Computed values

Q: What does r2SCAN+rVV10 give for tetragonal ZnBeTe2 (space group No. 122)?
A: The rms displacement at 298 K (Zn, c) is 0.112 Å, the rms displacement at 298 K (Zn, perpendicular to c) is 0.109 Å, the rms displacement at 298 K (Be, c) is 0.105 Å, the rms displacement at 298 K (Be, perpendicular to c) is 0.107 Å, the rms displacement at 298 K (Te, c) is 0.091 Å and the rms displacement at 298 K (Te, perpendicular to c) is 0.091 Å.